Computed values

Calculations on the reaction Zr* + 4 F* + 2 CF3COOH(g) → Zr vacancy + ZrF2(CF3COO)2(g) + 2 HF(g) at a top Zr atom (originally bonded to 6 F; already out on the surface, 6.4 Å from its lattice site) on fluorinated m-ZrO$_2$($\bar{1}$11) with 18.0 F/nm² (reconstructed surface, 1.33 nm² cell) with r²SCAN+rVV10 (remark: this method missed its lab check on which materials etch; the surface has many rebuilt forms, and lower ones may exist; the surface is metastable, as it has a lower form) yield an overall reaction energy per atom removed of 2.97 eV.
With HSE06-D3(BJ)//r²SCAN+rVV10, we obtain for the reaction Zr* + 4 F* + 3 Si(CH3)3(OCH3)(g) → ZrF(OCH3)3(g) + 3 SiF(CH3)3(g) at the added Zr atom (originally bonded to 6 F) on β-ZrF4(100) with one added ZrF4 unit (1.54 nm² cell) (remark: r2SCAN+rVV10 missed its lab check on which materials etch) an overall reaction energy per atom removed of 1.31 eV.